According to HISS+SOC, MoPtZn in P4mm, #99 has a calculated band gap of 0.00 eV.
At the r2SCAN level, Y2ScRh3Ni3In3 in Imm2, #44 (-0.5% biaxial strain in the (010) plane) shows a density of states within about 0.4 eV of the Fermi level of 0.628 states/eV per atom, an energy relative to the unstrained cell of 0.471 meV/atom and a mean in-plane stress, positive in tension of -1.010 GPa.